Computed values

compound, system, method, remark, "log k (base 10, s⁻¹) referenced to the adsorbed state, T = 800 °C", "log k (base 10, s⁻¹) referenced to the adsorbed state, T = 1000 °C"
hydrogen-covered silicon (110) surface, "reaction GeCl2(g) + H* → GeHCl2* (insertion in a surface bond) at a surface Si atom, 1.25 nm² cell", transition-state theory on HSE06-D3(BJ)//r²SCAN+rVV10, not checked against measurements, 6.5, 7.4